Simulation summary

r2SCAN+rVV10 run on TaWS2Se2 in P3m1, #156 finished: cell length a = 3.311 Å, c-axis lattice parameter = 12.71 Å, crystallographic density D_x = 8.072 g/cm^3, mean distance to the closest neighbouring atom = 2.479 Å, minimum first-shell distance around W = 2.430 Å, maximum distance from W to its first-shell neighbors = 2.541 Å
LDA run on InNa3O2 in Pmmm, #47 finished: enthalpy of formation = -1.2 eV per atom